Simulation summary

monoclinic HfO2 in P21/c, Ca on Hf's site next to N on O's site, charge +1, spin 1, on the O site with 3 Hf at a mean 2.08 Å, about C1 symmetry
functional: PBEsol on HSE06 geometries
remark: such values missed their lab check; not corrected for spin contamination
D$_{SS}$: 30029 MHz
magnitude of the zero-field splitting parameter E (spin-spin contribution only): 158 MHz